Calculated properties

formula	symmetry	system	theory	remark	maximum zone-center phonon frequency (no LO-TO splitting) [cm⁻¹]
anti-CdI2-type Ti2O	P-3m1	-	SevenNet-l3i5 (machine-learned potential)	without LO-TO splitting	386
orthorhombic Y2ScInN4	Cmmm	(001) biaxial strain, ε = -2.4%	r2SCAN meta-GGA	without LO-TO splitting	660
orthorhombic HfSnO4	Cmmm	pressurized to 2.5 GPa	GGA-PBEsol	without LO-TO splitting	774
α-Sr2CrO4	I4/mmm	-	r2SCAN meta-GGA	without LO-TO splitting	556
orthorhombic ruthenium diboride	-	-	HSE06 hybrid DFT	without LO-TO splitting	855
C49 TiSi2	Cmcm	+2% biaxial strain in the (100) plane	GGA-PBEsol	without LO-TO splitting	449
trigonal Sn4ZrS4Se6	P3m1	-	rVV10	without LO-TO splitting	300
Ti3MoIr2	Cmmm	-	HISS	without LO-TO splitting	325
hexagonal Zr3CuAl3Ge2	P-62m	-	GGA-PBEsol	without LO-TO splitting	324
Hf2CoN	Cmcm	-	PET-MAD-S 1.6 (machine-learned potential)	without LO-TO splitting	514
TiTaMoAl	F-43m	-	r2SCAN meta-GGA	without LO-TO splitting	332
trigonal ZnNbF6	P312	pressurized to 15 GPa	SevenNet-l3i5 (machine-learned potential)	without LO-TO splitting	645
PbCl4	C2/c	at 4.5 GPa	rVV10	without LO-TO splitting	327
trigonal NbMo2Se2Te4	P3m1	-	r2SCAN+rVV10	without LO-TO splitting	293
rock-salt scandium monosulphide	-	+3.6% strain along the [110] axis, no transverse cell relaxation	GGA-PBEsol	without LO-TO splitting	328
IrRhCdAl	F-43m	-	r2SCAN meta-GGA	without LO-TO splitting	257